Computed values

substrate-free Hf₀.₅Zr₀.₅O₂ film 8 cation layers thick, cut parallel to the (101) plane of the non-polar Pbcn crystal, 2 H₂O adsorbed on each side of the slab per 41 Å² cell, Hf and Zr on alternating planes, indexed to a 4.9 × 5.7 × 5.2 Å bulk cell by r2SCAN+rVV10 (remark: not checked against measurements; it may have no barrier to the lower form; sensitive to the arrangement of H; only metastable) => mean bond length of O bound to 3 cations (at the face with the lower vacuum level) 2.15 Å, mean Bader charge of O bound to 3 cations (at the face with the lower vacuum level) -1.33 e, mean bond length of OH bound to 1 cation (at the face with the lower vacuum level) 1.98 Å, mean Bader charge of OH bound to 1 cation (at the face with the lower vacuum level) -0.67 e, mean bond length of OH bound to 2 cations (at the face with the lower vacuum level) 2.19 Å, mean Bader charge of OH bound to 2 cations (at the face with the lower vacuum level) -0.70 e
a free-standing (0001) film of 6 cation layers cut from wurtzite (P63mc) ZnO, 2×2 cell, with 4 × (NH2⁻ added on the positive face and H⁺ added on the negative face) per 36 Å² cell by r2SCAN+rVV10 (remark: not checked against measurements) => mean bond length of O bound to 3 cations (at the polarization's negative face) 1.97 Å, mean Bader charge of O bound to 3 cations (at the polarization's negative face) -1.26 e, mean bond length of OH bound to 3 cations (at the polarization's negative face) 2.10 Å, mean Bader charge of OH bound to 3 cations (at the polarization's negative face) -0.66 e, mean Bader charge of H2O bound to no cations (at the polarization's negative face) -0.04 e